Computed values

r2SCAN run on tetragonal La16Ni8O33 (No. 82) finished: incompressibility = 131 GPa
HSE06 run on kaolinite (Al2Si2O5(OH)4) finished: computed bandgap = 7.07 eV